Computed values

Crystal & Space group & Case & Theory & Remark & Result \\
\hline
H interstitial near the Si(111) interface with SiO$_2$ & - & host a-SiO$_2$, depth from interface 2: 5.3 Å, bonded neighbors: 1 O at q = +1, 1 Si at q = -1 & TASK & one site in one model; a metastable level in HSE06; the same calculation in HSE06 missed its lab check & Fermi energy relative to the Si VBM at which charge states 0 and -1 are equally stable 0.10 eV \\
amorphous In-Ga-Zn oxide (In:Ga:Zn = 4:2:3) & - & 12 O atoms (those within 4 Å of the defect) at an O vacancy (charge 0; the missing O was bonded to 3 In and 1 Zn; nearest metals In at 1.9 Å, In at 2.2 Å, Zn at 2.3 Å, In at 2.3 Å and Zn at 3.2 Å) & r2SCAN meta-GGA & not checked against measurements; a learned potential made the glass; it may ionize in a larger cell & average initial-state O 1s BE shift vs. the same atoms in the defect-free cell 0.09 eV \\
gas-phase reaction Hf(CH3O)3Cp + SiH(OSiH3)3 → Hf(Si(OSiH3)3)(CH3O)2Cp + CH3OH & - & second reactant: a molecular model of a hydride; surface modeled: silica & PW6B95-D3(BJ)//ωB97X-D3(BJ) & not checked against measurements & ΔH‡(298 K) relative to separated reactants on the singlet surface 139.6 kJ/mol \\
gas-phase ion-pair formation e⁻ + PH2(NHMe) → PH2⁻ + NHMe⁺ (rearranged) + e⁻ & - & - & r²SCAN-D4//ωB97X-D3(BJ) & not checked against measurements & thermochemical threshold at 0 K 7.82 eV \\
*CH$_2$C(O)N → *CH$_2$CN + *O over Cu(111) & - & - & harmonic transition-state theory on rev-vdW-DF2 & this method missed its lab check on barriers & log10 of the forward rate constant in s⁻¹ at 200 °C 4.7; log10 of the forward rate constant in s⁻¹ at 300 °C 6.2; log10 of the forward rate constant in s⁻¹ at 400 °C 7.3; log10 of the site-normalized backward rate constant in s⁻¹ at unit coverages, 300 °C 6.0 \\
beta-Si3N4 & P63/m & Si on N's site next to interstitial H, in its lowest form at each charge & r2SCAN meta-GGA & the pair may not be bound; its two charges lie on unlike sites or axes; not checked against measurements & (2+/0) charge transition level above the VBM 1.09 eV; dε(+2/0)/dP, referenced to the VBM -9 meV/GPa; pressure coefficient of the (+2/0) transition level relative to the conduction band, as depth below the CBM 23 meV/GPa \\
amorphous SiO2 & - & reaction Si-O + NH3 → Si-NH2 + H-O of one molecule with one Si-O bond, at one 1.63 Å bond picked as typical, with the attacked Si bonded to 4 O, and the leaving O to 2 Si at an angle of 126° to the bond & rev-vdW-DF2 on r²SCAN+rVV10 geometries & barely checked against measurements; a learned potential made the glass; other bonds change too; probably about 0.2 eV too low, to judge by coupled cluster on molecules; includes the molecule's move from another atom, where it may react more easily & barrier to reaction from the molecule's energetically most favourable state beside the bond 1.72 eV \\
pre-reaction complex of the gas-phase ligand exchange PtF$_6$ + AlH(CH$_3$)$_2$ → PtHF$_5$ + Al(CH$_3$)$_2$F & - & triplet state & r²SCAN-D4//ωB97X-D3(BJ) & not checked against measurements; strong spin-orbit coupling is left out & H(298 K) − ΣH(free reactants, 298 K) -413.1 kJ/mol \\
cluster of 4 W atoms on pristine, unpassivated wurtzite ZnO(10$\bar{1}$0) & - & before reaction with the surface & HSE06+D3(BJ)//r²SCAN+rVV10 & the same calculation in r2SCAN+rVV10 missed its lab check; rests on an intact structure that is metastable against reacting with the surface; the program warned about an electronic state & energy of the heaped or upright form less the flat-lying form 0.29 eV \\
non-polar orthorhombic (Pbcn) HfO2 with Ce on 12.5% of the cation sites, with the dopants filling adjacent cation planes in turn, normal to the polar phase's b axis & - & Hf$_{28}$Ce$_4$O$_{64}$ supercell, zero stress & DFT (PBEsol) & not checked against measurements & energy relative to the polar orthorhombic Pca2_1 phase 55.0 meV per formula unit \\
MoO2 adsorbed on Mo/Si-terminated tetragonal MoSi2(110) & - & - & detailed balance with unit sticking on r²SCAN+rVV10//rev-vdW-DF2 & the same calculation in rev-vdW-DF2 missed its lab check on binding energies & common logarithm of the desorption rate coefficient k$_{des}$ in s⁻¹ at 200 °C -40.3; common logarithm of the desorption rate coefficient k$_{des}$ in s⁻¹ at 300 °C -30.2; common logarithm of the desorption rate coefficient k$_{des}$ in s⁻¹ at 400 °C -23.1 \\
*CH$_3$C(CH$_2$)CH$_3$ → *CH$_3$C(CH)CH$_3$ + *H over Ru(10$\bar{1}$1) & - & - & rev-vdW-DF2 & - & stretched C-H bond length in the TS geometry (bond breaking) 1.59 Å; magnitude of the imaginary frequency at the transition state in the rigid-slab approximation 895 cm^-1; net Bader charge on the adsorbate in the activated complex -0.38 e; ZPE correction to the forward barrier -0.14 eV \\
BHF2 adsorbed on Mo(110) & - & - & rev-vdW-DF2 & - & ΔE$_{ZPE}$ upon adsorption -0.01 eV; net adsorbate charge (Bader partitioning of the electron density) -0.73 e; ΔΦ upon adsorption (1 adsorbate per 1.12 nm²) 0.06 eV; harmonic ν$_{max}$ of the adsorbate 1675 cm^-1 \\
low-density amorphous InGaZnO$_4$ (4.75 g/cm³) & - & O atom (of those within 4 Å) whose 1s level changes most at an O vacancy (charge +2) & r²SCAN ΔSCF & not checked against measurements; a learned potential made the glass; without the cell's charged background, about 0.2 eV higher per unit of positive charge; some sites aren't minima in HSE06; some sites include a lasting rearrangement of the glass & mean O 1s binding-energy shift of the 4 sites coordinated by 1 In and 2 Ga, referenced to the mean for O in the defect-free film 0.87 eV; mean O 1s core-level binding-energy shift over the 5 sites bonded to 1 In, 1 Ga and 1 Zn (relative to the O mean in the defect-free film) 0.57 eV \\
Bi-doped Ge (Fd-3m, 3.12 at.% substitutional Bi, 1.4×10²¹ cm⁻³) & - & neutral dopants on a regular lattice, r2SCAN cell of the dopant-free crystal, SOC off, L valley used for the CBM & HSE06 on r²SCAN geometries & this method missed its lab check; the sampled k-points may miss some valleys & m*$_{opt}$ (electrons) 0.200 m0; unscreened plasma frequency 3.07 eV \\
Co(0001) (clean surface) & - & reaction HfCl4 → HfCl3* + Cl* at a full inhibitor layer of acetylacetone (enol) (bound by Hacac → C5H7O2* + ½ H2; 2.7 per nm²), A = 1.47 nm² per cell & optB88-vdW//r²SCAN+rVV10 & not checked against measurements; from a constrained structure, not a true saddle; the inhibitors move aside, over an unknown barrier; the top may be a constrained point on the way into the layer & apparent barrier (transition state vs. separated reactants) -0.47 eV; transition-state energy relative to the adsorbed state 0.03 eV; ΔE$_{TS}$, inhibited minus uninhibited surface, each at its best site 1.28 eV \\
gas-phase dissociative ionization e⁻ + SiH2(NMe2) → SiH(NMe2) + H⁺ + 2 e⁻ & - & - & PBE0-D3(BJ)//ωB97X-D3(BJ) & not checked against measurements & thermochemical threshold at 0 K 15.86 eV \\
rock salt GaN with Mg on 6.25% of the cation sites and compensating vacancies on 2.08% of the N sites & - & stress-free, one quasi-random Ga45Mg3N47 cell & r2SCAN meta-GGA & not checked against measurements & cell parameter a 4.230 Å \\
ruthenium–tellurium neutral-atom pair in isolation & - & lowest-energy state found, with respect to the isolated atoms & scalar-relativistic PBE0 & not checked against measurements & interatomic potential energy U(r) at r = 0.35 Å 8745.9 eV; interatomic potential energy U(r) at r = 0.4 Å 6025.5 eV; interatomic potential energy U(r) at r = 0.45 Å 4348.1 eV; interatomic potential energy U(r) at r = 0.5 Å 3236.0 eV; interatomic potential energy U(r) at r = 0.6 Å 1849.4 eV; interatomic potential energy U(r) at r = 0.7 Å 1063.1 eV \\
4H-carborundum & - & zinc-for-carbon substitution, polytype 4H, site C(h), charge state 0, 2 unpaired e⁻, defect conc. 1E20/cm³, avg. over directions & HSE06 (partly with r²SCAN force constants) + T-matrix and Boltzmann transport & the same calculation in r2SCAN missed its lab check; leaves out scattering by the defect's spin or reorientation; may not be converged in the phonon mesh; from a small supercell, whose images affect the defect strongly & κ$_{lat}$(200 K) 211 W m⁻¹ K⁻¹; κ$_{lat}$(400 K) 107 W m⁻¹ K⁻¹; κ$_{lat}$(600 K) 76.7 W m⁻¹ K⁻¹ \\
the gas-phase dissociative electron attachment e⁻ + ZnHMe → ZnMe⁻ + H & - & - & B2GP-PLYP-D3(BJ)//ωB97X-D3(BJ) & not checked against measurements & thermochemical threshold at 0 K 2.51 eV \\
clean C54-TiSi$_2$(001) surface & - & reaction HfCl4 → HfCl3* + Cl* at a full inhibitor layer of bis(dimethylamino)dimethylsilane (bound by SiMe2(NMe2)2 → SiC4H12N* + C2H6N*; 1.3 per nm²), at a gas pressure of 10 Pa, in a 1.57 nm² simulation cell & transition-state theory on r²SCAN+rVV10 & not checked against measurements; from a constrained structure, not a true saddle; other bonds change too; the rate leaves out the wait in a deeper state, so may be far too fast; the slab has a lower form; the top may be a constrained point on the way into the layer; with estimated vibrations & lg(r$_{net}$ / s⁻¹) per site, competing pathways excluded, T = 150 °C 2.8; lg(r$_{net}$ / s⁻¹) per site, competing pathways excluded, T = 250 °C 2.2; lg(r$_{net}$ / s⁻¹) per site, competing pathways excluded, T = 350 °C 1.8 \\
amorphous In-Zn oxide (In:Zn = 1:1) & - & In atom (bonded to 5 O at 2.08 to 2.14 Å), defect-free, quenched sample 1 & r²SCAN with semicore states & such values missed their lab check, which had only other elements; a learned potential made the glass & C_Q (e²qQ/h) of ¹¹⁵In 168 MHz \\
anatase TiO$_2$ co-doped with 2 V on Ti and 2 N on O sites per 8 formula units & - & most stable arrangement identified, P21 cell fully relaxed at 0 GPa & r²SCAN+rVV10 & not checked against measurements & average distance from Ti to its bonded neighbors 1.944 Å; ECN of Ti 5.8; average distance from V to its bonded neighbors 1.814 Å; ECN of V 4.3 \\
free-standing HfO$_2$ slab (parent phase: polar orthorhombic Pca21, orientation: (011), cation layers: 8) & - & c as the polar axis, 1 surface oxygen exchanged one-for-one for NH on each side per 37 Å² cell & r²SCAN+rVV10 & not checked against measurements; it may have no barrier to the lower form; only metastable & bulk-referenced out-of-plane strain between cation planes 7 and 8 (labeled from the face with positive bound polarization charge) -13.6 % \\
gas-phase reaction Si(NHtBu)4 → Si(NH2)(NHtBu)3 + Me2C=CH2 & - & - & PBE0-D3(BJ) & not checked against measurements & reaction enthalpy at 298 K 69.2 kJ/mol; entropy of reaction at 298 K and 1 bar 206 J/(mol K) \\
amorphous InZnO_x (In/Zn = 1/3) & - & O atom (bonded to 1 In and 3 Zn; 3.47 Å from the defect) at an O vacancy (charge 0; the missing O was bonded to 2 In and 2 Zn; nearest metals Zn at 1.6 Å, In at 2.0 Å, Zn at 2.2 Å, In at 2.6 Å and Zn at 2.7 Å) & LAK on r²SCAN geometries & such values missed their lab check; a learned potential made the glass; it may ionize in a larger cell & ¹⁷O quadrupole coupling constant (C_Q) -1.54 MHz \\
zinc- and germanium-codoped wurtzite AlN, with 8.33% and 8.33% of cation sites occupied, respectively & - & unstressed single-domain crystal, disorder represented by a single Al$_{40}$Zn$_4$Ge$_4$N$_{48}$ quasirandom cell & DFT-LDA & not checked against measurements & elastic stiffness constant C$_{11}$ 380 GPa; elastic stiffness constant C$_{12}$ 141 GPa; elastic stiffness constant C$_{13}$ 110 GPa; elastic stiffness constant C$_{33}$ 367 GPa; elastic stiffness constant C$_{44}$ 107 GPa \\
Cu6 cluster on Ta(110) & - & before reaction with the surface & RPBE & the same calculation in r2SCAN+rVV10 missed its lab check & energy of the heaped or upright form less the flat-lying form 0.92 eV \\
Mg-substituted wurtzite ZnO (66.7% cation-site substitution) & - & (0001) film, ε$_{xx}$ = ε$_{yy}$ = -3%, single SQS cell (Mg$_{32}$Zn$_{16}$O$_{48}$), single ferroelectric domain & r²SCAN+rVV10 & not checked against measurements & e$_{33}$ 1.15 C/m2; e$_{31}$ -0.74 C/m2; e$_{15}$ -0.60 C/m2; e31,f -1.25 C/m2 \\
tungsten monocarbide (WC) & P$\bar{6}$m2 & free-standing (0001) slab, 1.85 nm thick,, 13 atomic planes, both outermost planes W, [1$\bar{1}$00] transport at 300 K & PBEsol on rescaled r²SCAN geometries & not checked against measurements & Sharvin conductance per width G$_{Sh}$/W at a Fermi-level offset of -0.2 eV 10.5 G₀/nm; Sharvin conductance per width G$_{Sh}$/W at a Fermi-level offset of -0.1 eV 9.95 G₀/nm; Sharvin conductance per width G$_{Sh}$/W at a Fermi-level offset of +0.1 eV 7.92 G₀/nm; Sharvin conductance per width G$_{Sh}$/W at a Fermi-level offset of +0.2 eV 7.60 G₀/nm \\
Ge(001)-(2×1)-Cl surface & - & neutral Sn atom on Ge's site, A = 1.28 nm² per surface cell & HSE06-D3(BJ)//r²SCAN+rVV10 & r2SCAN+rVV10 missed its lab check & segregation energy from the ninth to the top atomic layer, negative if favourable -0.22 eV; E(layer 2) − E(layer 9) -0.02 eV; segregation energy from the ninth to the third atomic layer (between the dimer rows), negative if favourable -0.17 eV; energy of the atom in the third layer under a dimer row relative to the ninth layer 0.07 eV; segregation energy from layer 9 to layer 4 (between dimer rows), negative if favorable -0.12 eV; E$_{seg}$(9→4), site below a dimer row, negative = favourable 0.10 eV \\